DFT results

In2SeS (space group P-3m1), neutral In vacancy (next to 1 In and 3 Se), 32-atom cell by r2SCAN+D3(BJ) → calculated widest gap near the Fermi level 0.330 eV, calculated gap between filled and empty levels 0.000 eV
rubidium chloride (RbCl2) (space group I4/mmm), S on the Cl site (6-fold site), 1 in 20 by HSE (remark: doubtful) → calculated widest gap near the Fermi level 1.288 eV
chalcopyrite silver gallium diselenide, C on the Se site, 1 in 16 by HSE → calculated widest gap near the Fermi level 0.751 eV, calculated gap between filled and empty levels 0.558 eV; vs measured: undoped AgGaSe2 (I-42d): band gap 1.83 eV
In2Ga2S3Te (space group P3m1), I on the S site (site 1 of 3), 1 in 12 by PBEsol+D3(BJ) (remark: doubtful) → calculated widest gap near the Fermi level 0.232 eV
Rb4CuSi2O7 (space group P-1), neutral Rb vacancy (11-fold site), 28-atom cell by DD-RSH-CAM (remark: doubtful: the run may have ended in a false, metastable or unconverged electronic or spin state) → calculated widest gap near the Fermi level 4.538 eV, calculated gap between filled and empty levels 0.000 eV
sodium molybdenum thallium fluoride (NaMoTl2F6) (space group Fm-3m), Sn on the Tl site, 1 in 8 by HLE16 → calculated widest gap near the Fermi level 2.504 eV, calculated gap between filled and empty levels 0.000 eV
orthorhombic calcium zirconium oxide (space group Pnma), Ta on the Ca site, 25% Ta by HSE → calculated widest gap near the Fermi level 3.008 eV, calculated gap between filled and empty levels 0.856 eV, net spin moment of the cell 1 μB, largest spin moment on one atom 0.368 μB
Sc6ZnGeN8 (space group P-42m) by GGA-PBEsol → calculated widest gap near the Fermi level 1.776 eV, calculated gap between filled and empty levels 1.776 eV
Sn4Ge4SSe7 (space group Pm) by r2SCAN+rVV10 → calculated widest gap near the Fermi level 0.849 eV, calculated gap between filled and empty levels 0.849 eV
BaZnCO3F2 (space group P63/m) by r2SCAN+D3(BJ) → calculated widest gap near the Fermi level 5.843 eV, calculated gap between filled and empty levels 5.843 eV
AlGeTe3, neutral Ge vacancy in a sheet, 40-atom cell by HSE → calculated widest gap near the Fermi level 0.836 eV, largest spin moment on one atom 0.134 μB
Li4Mn2Br7Cl (space group P1), close pair by HSE → calculated widest gap near the Fermi level 4.465 eV, calculated gap between filled and empty levels 4.465 eV, net spin moment of the cell 20 μB, largest spin moment on one atom 4.658 μB, interaction energy of the pair (negative for attraction) -0.005 eV
cadmium mercury zinc telluride (Cd3Hg2ZnTe6) (space group P1), Bi on the Te site (site 6 of 6), 1 in 18 by r²SCAN → calculated widest gap near the Fermi level 0.364 eV, calculated gap between filled and empty levels 0.000 eV
Y2Si2O7 (space group P21/m), Cr substituting for Si (site 2 of 2), 1 in 8 by HSE → calculated widest gap near the Fermi level 4.223 eV, calculated gap between filled and empty levels 4.223 eV, net spin moment of the cell 2 μB
scandium orthoaluminate perovskite (space group Pnma), As on the O site (site 1 of 2), 1 in 24 by DD-RSH-CAM (remark: doubtful) → calculated widest gap near the Fermi level 2.896 eV
Ge5Si7 (space group Pm) by HSE → calculated widest gap near the Fermi level 0.942 eV, calculated gap between filled and empty levels 0.942 eV